* half-Heusler LiCdP (F-43m): r²SCAN bulk modulus B_0 59 GPa
* B1 BaSe: HSE calculated smallest direct band-gap energy E_g,dir 3.04 eV [expt.: smallest direct gap = 3.66 eV (NaCl structure, 2 K, at X)]
* MoTaCa₂O₆ (P2₁/m, No. 11): r2SCAN+U maximum atomic magnetic moment μ_max 1.62 μ_B, J_s 0.00 T, ferromagnetic stabilization energy relative to the lowest competing magnetic order -53 meV per magnetic atom
* CaIrSi2 (Cmcm): r²SCAN E_form -0.8 eV atom⁻¹
* Li4B2O5 (C2/c): r²SCAN V/N 9 Å³ per atom
* Cu2ZnSiTe4 (I-4): r²SCAN net magnetic moment μ 0.0 Bohr magnetons per atom
* PtP2 (C2/c): HSE net magnetic moment μ 0.0 Bohr magnetons per atom
* W₂CaO₇ (Cmc2₁, No. 36): HSE calculated energy band gap 3.0 eV
* CsHS₂O₇ (P-1, No. 2): HSE calculated energy band gap 7.6 eV
* Bi₂Ni₂Nd (P4/nmm, No. 129), (113) facet, non-spin-polarized: r²SCAN surface energy σ 0.7 J/m2
* Sr3Zr2O7 (I4/mmm): r2SCAN+rVV10 calculated energy band gap 3.8 eV
* Co₅Ti₄Mg (R-3m, No. 166), (11-20) facet: GGA-PBEsol electron work function 4.3 eV
* BiCu3S4 (Pmn21), (210) surface: r²SCAN electron work function 5.2 eV
* Ge3Se4 (P212121): HSE calculated energy band gap 1.0 eV
* Y₂CSe (R-3m, No. 166): r²SCAN bulk modulus B_0 103 GPa
* Cu3ScO6 (Cmmm): r2SCAN+U E_form -1.4 eV atom⁻¹